Relaxed structures from a DFT study of Sn substituting for Au at the Σ7 (321)[-111] symmetric tilt grain boundary in fcc Au; one Sn atom per 0.32 nm² of boundary, pulled along its normal at 0 K with the lateral lattice held, 44-site bicrystal 5.1 Å across at its narrowest with boundaries 12 Å apart

They can include metastable forms, forms that only their symmetry keeps from distorting, and reference structures, such as a clean host or a free molecule. Many lattices were held, and may come from another functional. Learned potentials proposed many of the starting structures, and made any amorphous part.

A periodic cell (42 Au and 2 Sn atoms), relaxed in RPBE with the lattice held, which leaves a tensile stress of 5.2 GPa along z:
44
Lattice="4.8478 4.5347 0 -2.4239 4.5347 0 0 0 27.9369" pbc="T T T"
Au -0.424 1.144 0.828
Sn 1.953 7.217 0.758
Au 1.908 4.4 1.982
Au -0.455 6.035 2.638
Au -0.533 3.057 3.103
Au 4.314 4.662 3.662
Au 1.929 6.357 4.418
Au 1.88 3.418 4.91
Au -0.587 5.009 5.46
Au -0.578 2.138 6.134
Au 1.836 8.31 6.691
Au 1.787 5.284 7.272
Au 1.779 2.387 7.828
Au -0.637 4.051 8.501
Au 4.167 5.642 9.053
Au 1.695 7.236 9.548
Au 1.734 4.396 10.298
Au -0.692 6.002 10.855
Au -0.768 3.025 11.325
Au 4.141 4.661 11.978
Au 1.629 3.388 13.128
Sn 1.675 6.388 13.224
Au -1.235 3.831 14.09
Au 0.726 1.922 15.435
Au 0.883 4.866 15.714
Au 3.115 3.093 16.676
Au 3.119 5.992 17.116
Au -1.721 4.373 17.52
Au 0.592 2.715 18.347
Au 0.614 5.615 18.87
Au 3.03 4.034 19.528
Au 3.016 6.984 20.057
Au 0.616 0.801 20.672
Au 0.596 3.736 21.229
Au 0.619 6.623 21.844
Au 3.028 5.038 22.372
Au -1.827 3.46 23.033
Au 0.616 1.824 23.553
Au 0.506 4.699 24.385
Au 2.937 3.079 24.786
Au 2.943 5.979 25.223
Au -2.103 4.203 26.194
Au 0.483 2.615 26.464
Au 0.019 5.239 27.811

A periodic cell (42 Au and 2 Sn atoms), relaxed in RPBE with the lattice held, which leaves a tensile stress of 5.0 GPa along z:
44
Lattice="4.8478 4.5347 0 -2.4239 4.5347 0 0 0 27.7473" pbc="T T T"
Au -0.393 1.112 0.819
Sn 2.008 7.209 0.752
Au 1.917 4.38 1.95
Au -0.434 6.024 2.589
Au -0.525 3.047 3.066
Au 4.324 4.654 3.641
Au 1.936 6.345 4.38
Au 1.886 3.409 4.867
Au -0.575 5.004 5.419
Au -0.57 2.136 6.091
Au 1.841 8.31 6.645
Au 1.794 5.289 7.23
Au 1.782 2.393 7.784
Au -0.632 4.058 8.454
Au 4.177 5.653 9.005
Au 1.701 7.251 9.494
Au 1.736 4.408 10.24
Au -0.685 6.017 10.814
Au -0.779 3.039 11.282
Au 4.14 4.682 11.926
Au 1.6 3.407 13.067
Sn 1.624 6.377 13.106
Au -1.305 3.778 14.064
Au 0.701 1.895 15.333
Au 0.861 4.84 15.618
Au 3.111 3.081 16.524
Au 3.109 5.974 16.996
Au -1.732 4.349 17.399
Au 0.591 2.702 18.227
Au 0.611 5.604 18.73
Au 3.028 4.021 19.391
Au 3.011 6.971 19.929
Au 0.607 0.787 20.532
Au 0.591 3.728 21.095
Au 0.611 6.613 21.701
Au 3.016 5.028 22.241
Au -1.836 3.445 22.897
Au 0.604 1.811 23.402
Au 0.507 4.7 24.223
Au 2.935 3.076 24.631
Au 2.932 5.967 25.109
Au -2.084 4.212 26.002
Au 0.497 2.621 26.292
Au 0.085 5.279 27.551
